## MgV2P2O10 (space group #12), point defect v_{O}^{×} (site 1 of 4), calculated in a cell of 30 atoms
hybrid DFT (HSE06) results
calculated E_gap (HOMO-LUMO): 0.462 eV
net μ_spin per cell: 6 μB
largest atomic spin magnetic moment: 2.186 μB